Simulation summary

Calculations on Hf3 O8 Zr1 (#4) with DFT-LDA (remark: doubtful: it includes the strain energy of another functional's geometry) yield an E_mix (ref. HfO2 and ZrO2, both Pbca) of 0.338 meV atom⁻¹.